Computed values

rock salt TaC (Fm-3m) by SevenNet-0 (machine-learned potential) -> formation energy per atom -0.6 eV/atom [experimental value: formation enthalpy -144.8 kJ/mol (face-centred cubic)]
indium sulfide (InS) (I4/mcm) by WC (remark: doubtful: it includes the strain energy of another functional's geometry) -> formation energy per atom -0.4 eV/atom [experimental value: InS (Pnnm): formation enthalpy -140.6 kJ/mol (298 K)]
PtNiGeSi (P2<sub>1</sub>) by PET-OMat-S (machine-learned potential) -> formation energy per atom -0.3 eV/atom
AgSbTe2 (R-3m) by RPBE (remark: doubtful: it includes the strain energy of another functional's geometry) -> formation energy per atom 0.0 eV/atom [experimental value: AgSbTe2 (Fm-3m): formation enthalpy -44.5 kJ/mol (298 K, EMF)]